r2SCAN meta-GGA run on Hf₃O₈Sn (space group No. 3), neutral V_Hf defect finished: net magnetic moment of the vacancy supercell relative to the pristine supercell = 0.00 μB
RPBE run on KMo₃Se₃ (space group No. 176), (101̄0)-oriented surface (remark: on (10−10), C next to K, O to K and Se) finished: RPBE activation energy for CO₂ dissociation from the gas phase = 3.101 eV, DFT-RPBE CO₂ dissociation barrier relative to the adsorbed molecule = 3.25 eV, RPBE transition-state energy for CO₂ dissociation = 3.10 eV
r2SCAN meta-GGA run on Ba₂CrNbO₆ (space group No. 194) finished: mass per unit volume = 6.37 g/cm^3, energy relative to the most stable decomposition products = -64 meV atom⁻¹, E_coh per atom = 6.16 eV per atom
r2SCAN+rVV10 run on B1 neodymium monoselenide finished: bulk modulus K = 82 GPa